Calculated properties

Within PBEsol+DMFT, Ba2HfNbO6 [Fm-3m, #225] (+3% biaxial strain in the (111) plane) is found to have a largest lasting moment of a d shell in the paramagnet of 0.499 μB, a largest instantaneous moment of a d shell of 1.485 μB and a mass enhancement of the quasiparticles of 1.620.
FePt6Hg [P4/mmm, #123] was studied in PBEsol+DMFT, where its largest lasting moment of a d shell in the paramagnet equals 2.846 μB and its largest instantaneous moment of a d shell equals 2.997 μB.
CoIr2Pd3 [R32, #155] (on the lattice of CoNi2Pd3) was studied in PBEsol+DMFT, where its largest lasting moment of a d shell in the paramagnet equals 0.919 μB, its largest instantaneous moment of a d shell equals 1.652 μB and its mass enhancement of the quasiparticles equals 1.616.
Within PBEsol+DMFT, Mn3Co5Pd2 [P3m1, #156] is found to have a largest lasting moment of a d shell in the paramagnet of 2.128 μB, a largest instantaneous moment of a d shell of 2.832 μB and a mass enhancement of the quasiparticles of 2.685.
Within PBEsol+DMFT, LaZrCo2Ge2 [P-3m1] is found to have a largest lasting moment of a d shell in the paramagnet of 0.225 μB, a largest instantaneous moment of a d shell of 1.447 μB and a mass enhancement of the quasiparticles of 1.308.
VFe2C [Pna21] (-1.5% uniaxial strain along [100]) was studied in PBEsol+DMFT, where its largest lasting moment of a d shell in the paramagnet equals 0.426 μB, its largest instantaneous moment of a d shell equals 1.812 μB and its mass enhancement of the quasiparticles equals 1.492.
Within PBEsol+DMFT, Lu4Co2Sn5 [C2/m] is found to have a largest lasting moment of a d shell in the paramagnet of 0.263 μB, a largest instantaneous moment of a d shell of 1.392 μB and a mass enhancement of the quasiparticles of 1.255.
YZr4Mn5 [P4/mmm, #123] was studied in PBEsol+DMFT, where its largest lasting moment of a d shell in the paramagnet equals 1.853 μB, its largest instantaneous moment of a d shell equals 2.575 μB and its mass enhancement of the quasiparticles equals 2.499.
Within PBEsol+DMFT, MgVO3 [Cmcm] (-3% biaxial strain in the (010) plane, other dimensions held) is found to have a largest lasting moment of a d shell in the paramagnet of 1.005 μB and a largest instantaneous moment of a d shell of 1.584 μB.
SrCrO2 [P4/mmm, #123] (+2% biaxial strain in the (100) plane, other dimensions held) was studied in PBEsol+DMFT, where its largest lasting moment of a d shell in the paramagnet equals 3.834 μB and its largest instantaneous moment of a d shell equals 3.905 μB.
molybdenum monophosphide (MoP) [P-6m2, #187] was studied in PBEsol+DMFT, where its largest lasting moment of a d shell in the paramagnet equals 0.000 μB, its largest instantaneous moment of a d shell equals 1.715 μB and its mass enhancement of the quasiparticles equals 1.091.
VRu2TiN4 [P3m1] was studied in PBEsol+DMFT, where its largest lasting moment of a d shell in the paramagnet equals 0.229 μB, its largest instantaneous moment of a d shell equals 1.673 μB and its mass enhancement of the quasiparticles equals 1.231.
Within PBEsol+DMFT, MgZrIrCo [P42/mmc] is found to have a largest lasting moment of a d shell in the paramagnet of 0.183 μB, a largest instantaneous moment of a d shell of 1.412 μB and a mass enhancement of the quasiparticles of 1.329.
Within PBEsol+DMFT, WIr3Co2 [C2/m, #12] (-1.5% uniaxial strain along [001]) is found to have a largest lasting moment of a d shell in the paramagnet of 0.459 μB, a largest instantaneous moment of a d shell of 1.541 μB and a mass enhancement of the quasiparticles of 1.444.
TiCoNi2Al4 [P4/mmm, #123] was studied in PBEsol+DMFT, where its largest lasting moment of a d shell in the paramagnet equals 0.281 μB, its largest instantaneous moment of a d shell equals 1.671 μB and its mass enhancement of the quasiparticles equals 1.317.
Within PBEsol+DMFT, LaRhSi2 [Cmcm, #63] is found to have a largest lasting moment of a d shell in the paramagnet of 0.025 μB, a largest instantaneous moment of a d shell of 1.155 μB and a mass enhancement of the quasiparticles of 1.021.
Within PBEsol+DMFT, RuCoPtPd [Pmmm, #47] is found to have a largest lasting moment of a d shell in the paramagnet of 0.991 μB, a largest instantaneous moment of a d shell of 1.705 μB and a mass enhancement of the quasiparticles of 1.886.
V3Al2C2N3 [R3m, #160] was studied in PBEsol+DMFT, where its largest lasting moment of a d shell in the paramagnet equals 0.671 μB, its largest instantaneous moment of a d shell equals 1.881 μB and its mass enhancement of the quasiparticles equals 1.513.
Within PBEsol+DMFT, Sr2ZrPdO6 [P4/mmm] (P4/mmm order with 33% unlike pairs) is found to have a largest lasting moment of a d shell in the paramagnet of 0.013 μB, a largest instantaneous moment of a d shell of 1.106 μB and a mass enhancement of the quasiparticles of 1.019.
Within PBEsol+DMFT, CaMgCo2Si2 [P-3m1, #164] (at 6 GPa) is found to have a largest lasting moment of a d shell in the paramagnet of 0.170 μB, a largest instantaneous moment of a d shell of 1.321 μB and a mass enhancement of the quasiparticles of 1.308.
Within PBEsol+DMFT, Mn3Fe3Co2Ni4 [P2/m, #10] is found to have a largest lasting moment of a d shell in the paramagnet of 3.388 μB and a largest instantaneous moment of a d shell of 3.575 μB.
Within PBEsol+DMFT, Ag2CoSnS4 [I-4, #82] is found to have a largest lasting moment of a d shell in the paramagnet of 2.776 μB and a largest instantaneous moment of a d shell of 2.831 μB.
Within PBEsol+DMFT, Mo6Co7 [R-3m] is found to have a largest lasting moment of a d shell in the paramagnet of 0.483 μB, a largest instantaneous moment of a d shell of 1.781 μB and a mass enhancement of the quasiparticles of 1.390.
Within PBEsol+DMFT, FeCo2Pd [P4/mmm, #123] is found to have a largest lasting moment of a d shell in the paramagnet of 2.430 μB and a largest instantaneous moment of a d shell of 2.704 μB.
Within PBEsol+DMFT, GeV2C2Sn [I-4m2, #119] is found to have a largest lasting moment of a d shell in the paramagnet of 1.135 μB, a largest instantaneous moment of a d shell of 2.104 μB and a mass enhancement of the quasiparticles of 2.239.
Ti3Ta2AlC2 [P3m1, #156] was studied in PBEsol+DMFT, where its largest lasting moment of a d shell in the paramagnet equals 0.260 μB, its largest instantaneous moment of a d shell equals 1.667 μB and its mass enhancement of the quasiparticles equals 1.133.
Within PBEsol+DMFT, D023 MnPd3 [I4/mmm, #139] is found to have a largest lasting moment of a d shell in the paramagnet of 4.119 μB and a largest instantaneous moment of a d shell of 4.196 μB.
Within PBEsol+DMFT, IrRu3 [Pm-3m, #221] is found to have a largest lasting moment of a d shell in the paramagnet of 0.116 μB, a largest instantaneous moment of a d shell of 1.587 μB and a mass enhancement of the quasiparticles of 1.173.
Cu3Au-type PtNi3 (+2.4% shear strain between [110] and [001]) was studied in PBEsol+DMFT, where its largest lasting moment of a d shell in the paramagnet equals 0.328 μB, its largest instantaneous moment of a d shell equals 1.057 μB and its mass enhancement of the quasiparticles equals 2.012.
Within PBEsol+DMFT, Mo2Al2C [P6_3/mmc, #194] is found to have a largest lasting moment of a d shell in the paramagnet of 0.090 μB, a largest instantaneous moment of a d shell of 1.734 μB and a mass enhancement of the quasiparticles of 1.091.
Within PBEsol+DMFT, Mo3GeSi5 [I4mm, #107] (+2% biaxial strain in the (110) plane, other dimensions held) is found to have a largest lasting moment of a d shell in the paramagnet of 0.054 μB, a largest instantaneous moment of a d shell of 1.693 μB and a mass enhancement of the quasiparticles of 1.060.
Within PBEsol+DMFT, PdAlCl6 [P-1] is found to have a largest lasting moment of a d shell in the paramagnet of 0.660 μB and a largest instantaneous moment of a d shell of 1.141 μB.